gaseous Hacac, name: acetylacetone (enol); binary-encounter-Bethe (BEB) theory on Hartree-Fock orbitals with an ωB97M-V threshold (remark: not checked against measurements); Maxwellian-averaged ionization rate coefficient at an electron temperature of 2 eV: 2.6e-16 m³/s; Maxwellian-averaged ionization rate coefficient at an electron temperature of 3 eV: 2e-15 m³/s; Maxwellian-averaged ionization rate coefficient at an electron temperature of 5 eV: 1.4e-14 m³/s; Maxwellian-averaged ionization rate coefficient at an electron temperature of 10 eV: 8e-14 m³/s